Within DFT-PBEsol, C substituting for B in CsB3H3 in Fm-3m (1 in 24) (remark: doubtful) is found to have an energy of substitution of 2.58 eV.
Gold on the palladium site (Au_Pd) (next to 4 Cu, 4 Mg and 6 Pd) in Mg4Pd5Cu in P4/mmm (substitution level 1/20) was studied in rev-vdW-DF2 (remark: doubtful: it includes the strain energy of another functional's geometry), where its energy of substitution equals 0.15 eV.
Aluminum on the gallium site (Al_Ga) (site 1 of 3) in Sr2Ir3PtGa4 in P-4m2 (substitution level 1/16) was studied in DFT-PBEsol, where its energy of substitution equals -0.34 eV.
Within DFT-r2SCAN, cadmium on the niobium site (Cd_Nb) (5-fold site) in Ba2Nb5O9 in P4/mmm (substitution level 1/10) is found to have an energy of substitution of 2.93 eV.
Within PET-OMAD-S+D3(BJ) (machine-learned potential), selenium on the sulfur site (Se_S) in Pd3AgS4 in P42/m (substitution level 1/16) is found to have an energy of substitution of 0.42 eV.
Within r2SCAN+rVV10+SOC, phosphorus on the carbon site (P_C) (site 3 of 4) in Hf2Ti3Nb3C4 in P3m1 (substitution level 1/16) (remark: doubtful: it includes the strain energy of another functional's geometry) is found to have an energy of substitution of 1.17 eV.
Within DFT-r2SCAN, titanium on the nickel site (Ti_Ni) in β-NiAl (substitution level 1/16) is found to have an energy of substitution of 1.91 eV.
Within SevenNet-0 (machine-learned potential), gold on the palladium site (Au_Pd) in MgPd2Ag in P4/mmm (substitution level 1/16) is found to have an energy of substitution of 0.10 eV.
As substituting for P (site 4 of 7) in Al6BP7 in R3m (1 in 21) was studied in DFT-HSE06 (remark: doubtful: it includes the strain energy of another functional's geometry), where its energy of substitution equals 0.31 eV.
Within DFT (LDA), I substituting for Te (site 2 of 3) in Hg3Zn2Te5 in F222 (1 in 15) is found to have an energy of substitution of 0.25 eV.
Within rev-vdW-DF2, Zn substituting for Cu in CuAl2O4 in I41/amd (1 in 4) (remark: doubtful: it includes the strain energy of another functional's geometry) is found to have an energy of substitution of -2.56 eV.
Tellurium on the arsenic site (Te_As) in AgIn2AsS2 in I-4m2 (substitution level 1/5) was studied in PBEsol+D3(BJ) (remark: doubtful: it includes the strain energy of another functional's geometry), where its energy of substitution equals 0.60 eV.
Indium on the platinum site (In_Pt) (next to 3 Se and 3 Te) in Pt5Se6Te4 in P-3m1 (substitution level 1/20) was studied in vdW-DF2 (remark: doubtful: it includes the strain energy of another functional's geometry), where its energy of substitution equals -0.22 eV.
Within DFT-PBEsol, niobium on the scandium site (Nb_Sc) (site 1 of 2) in Sc2S3 in Fddd (substitution level 1/16) (remark: doubtful) is found to have an energy of substitution of 2.63 eV.
Within WC, copper on the iron site (Cu_Fe) in Y2FeZnC in P4/mmm (substitution level 1/6) (remark: doubtful: it includes the strain energy of another functional's geometry) is found to have an energy of substitution of 0.99 eV.
Within DFT-r2SCAN, tungsten on the niobium site (W_Nb) in NbAu2 in P6/mmm (substitution level 1/9) (remark: doubtful) is found to have an energy of substitution of 2.11 eV.
Tin on the gallium site (Sn_Ga) (site 1 of 5) in Ga5AlP3As3 in P3m1 (substitution level 1/15) was studied in AM05 (remark: doubtful: it includes the strain energy of another functional's geometry), where its energy of substitution equals 1.52 eV.
Within DFT-PBEsol, manganese on the copper site (Mn_Cu) in Ru3CuAl6 in C2 (substitution level 1/4) is found to have an energy of substitution of -0.29 eV.
Within PET-OMat-S (machine-learned potential), Ni substituting for Au (site 2 of 3) in Ba2Au4Ga3Sn in C222 (1 in 12) is found to have an energy of substitution of 0.64 eV.
Mo substituting for Cr in NbCrPt6 in P4/mmm (1 in 4) was studied in WC (remark: doubtful: it includes the strain energy of another functional's geometry), where its energy of substitution equals 0.58 eV.
Within MACE-MPA-0+D3(BJ) (machine-learned potential), Ru substituting for Ge in orthorhombic MgGeN2 in Pna21 (1 in 8) is found to have an energy of substitution of 3.50 eV.
Mg substituting for Sc in ScPtGa in P-6m2 (1 in 12) was studied in vdW-DF2 (remark: doubtful: it includes the strain energy of another functional's geometry), where its energy of substitution equals 0.99 eV.
Within r2SCAN+SOC, Ta substituting for Nb (site 3 of 5) in Nb14VSn in P4/mmm (1 in 28) is found to have an energy of substitution of 0.06 eV.
Within PET-OMAD-S (machine-learned potential), titanium on the zirconium site (Ti_Zr) (site 1 of 2) in Zr3Ir2NiZnAl2 in Cm (substitution level 1/9) is found to have an energy of substitution of 0.42 eV.